Calculated properties

tetragonal Cr4Al3 (space group I4/mmm) was studied in r2SCAN, where its states at the Fermi level per eV per atom of its element (Cr 3d) equals 0.36 and its states at the Fermi level per eV per atom of its element (Al 3p) equals 0.076.
tetragonal TiCuGa2 (space group P4/mmm) was studied in r2SCAN, where its states at the Fermi level per eV per atom of its element (Ti 3d) equals 1.02, its states at the Fermi level per eV per atom of its element (Cu 3d) equals 0.12, its states at the Fermi level per eV per atom of its element (Ga 4s) equals 0.011 and its states at the Fermi level per eV per atom of its element (Ga 4p) equals 0.14.
Within r2SCAN, Mg3Au2In3 (space group P-62m) is found to have a states at the Fermi level per eV per atom of its element (Au 5d) of 0.050, a states at the Fermi level per eV per atom of its element (In 5s) of 0.10 and a states at the Fermi level per eV per atom of its element (In 5p) of 0.45.
Within r2SCAN, orthorhombic SrCa3Ru2O8 (space group Iba2) is found to have a states at the Fermi level per eV per atom of its element (Sr 4d) of 0.021, a states at the Fermi level per eV per atom of its element (Ca 3d) of 0.022, a states at the Fermi level per eV per atom of its element (Ru 4d) of 0.90 and a states at the Fermi level per eV per atom of its element (O 2p) of 0.090.
Within r2SCAN+rVV10, monoclinic IrNb3S8 (space group C2/c) is found to have a states at the Fermi level per eV per atom of its element (Ir 5d) of 0.12, a states at the Fermi level per eV per atom of its element (Nb 4d) of 0.87 and a states at the Fermi level per eV per atom of its element (S 3p) of 0.14.
Within r2SCAN, tetragonal LaY3Pd12 (space group P4/mmm) is found to have a states at the Fermi level per eV per atom of its element (La 5d) of 0.38, a states at the Fermi level per eV per atom of its element (La 4f) of 0.027, a states at the Fermi level per eV per atom of its element (Y 4d) of 0.32 and a states at the Fermi level per eV per atom of its element (Pd 4d) of 0.088.
Within r2SCAN, orthorhombic Ti12Sn3Sb (space group Pmmm) is found to have a states at the Fermi level per eV per atom of its element (Ti 3d) of 0.92, a states at the Fermi level per eV per atom of its element (Sn 5s) of 0.015, a states at the Fermi level per eV per atom of its element (Sn 5p) of 0.13, a states at the Fermi level per eV per atom of its element (Sb 5s) of 0.015 and a states at the Fermi level per eV per atom of its element (Sb 5p) of 0.10.
Cs2CaPd3F12 (space group R-3m) was studied in r2SCAN, where its states at the Fermi level per eV per atom of its element (Ca 3d) equals 0.005, its states at the Fermi level per eV per atom of its element (Pd 4d) equals 0.19 and its states at the Fermi level per eV per atom of its element (F 2p) equals 0.032.